Calculated properties

DFT (r2SCAN) gives GaY3S2 (Immm, orthorhombic) a states at the Fermi level of 0.18 per eV per atom. r²SCAN+rVV10 predicts that BrF (P212121) has a mean Bader basin volume (Br) of 28.1 Å³ and a mean Bader basin volume (F) of 15.4 Å³.